Compound	Symmetry	Case	Theory	Remark	Result
gaseous Mo(O)Et	-	name: ethyloxomolybdenum	CCSD(T)//ωB97X-D3(BJ)	not checked against measurements; a ground state's spin is unsure	IE_ad (rearranged cation structure) 7.15 eV; adiabatic electron affinity 1.08 eV; anion vertical detachment energy 1.10 eV
As + As system (two neutral atoms in free space)	-	lowest electronic state found, spin-unrestricted	scalar-relativistic r2SCAN	-	expectation value of S² at a separation of 1.2 Å 0.00; expectation value of S² at a separation of 1.3 Å 0.00; expectation value of S² at a separation of 1.4 Å 0.00; expectation value of S² at a separation of 1.5 Å 0.00; expectation value of S² at a separation of 1.6 Å 0.00; expectation value of S² at a separation of 1.8 Å 0.00
tetragonal zirconium oxide ZrO$_2$	No. 137	Se$_{\mathrm{O}}$	G0W0@r2SCAN + r2SCAN relaxation energies	the host's gap may be too narrow; the carriers probably lie mostly on the host's atoms; not converged with the cell's size; not checked against measurements	trap level E$_t$ − E$_v$ (+2/0) 2.75 eV
amorphous InGaZnO$_4$ quenched at 3 K/ps	-	Zn atom (bonded to 5 O at 1.92 to 2.38 Å), defect-free, quenched sample 3	LAK on r2SCAN geometries	such values missed their lab check; a learned potential made the glass	⁶⁷Zn quadrupole coupling C_Q (eQV_zz/h) -22.3 MHz